First-principles data

[r2SCAN] (11-20) Ca2AuO2Br surface (R-3m), slab thickness = 9.4 Å: computed bandgap energy = 2.57 eV
[PBEsol] BaZrO3 (I4/mcm): enthalpy of formation = -3.43 eV atom⁻¹ [measured: BaZrO3 (Pm-3m): formation enthalpy = -423.2 kcal/mol (298 K)]
[mTASK] NiRu7Si12 (C222): electronic DOS in a window of about ±0.4 eV centered on the Fermi energy = 0.289 states/eV per atom
[HSE06+D3] Na2H6PtO6 (P-3), two-dimensional structure, 1 monolayer: computed smallest direct gap = 5.061 eV
[HISS] distrontium silicate (Sr2SiO4) (P21/m), (010) facet, slab thickness = 14.2 Å: electron affinity χ = 1.40 eV
[r2SCAN] Ga2Al2S2Te3Se (P1): bulk elastic modulus = 28 GPa
[PBEsol+DMFT] L12 CrPt3, Si_Cr, 1 out of 8: largest long-lived d-shell local moment in the paramagnetic state = 3.615 μ_B, largest instantaneous d-shell magnetic moment = 3.836 μ_B
[optB86b-vdW] HfSnO4 (Pmmm), V_Hf⁰ (site 2 of 2), 24-atom supercell: total spin magnetic moment of the cell = 4 μ_B, largest on-site spin moment = 0.709 μ_B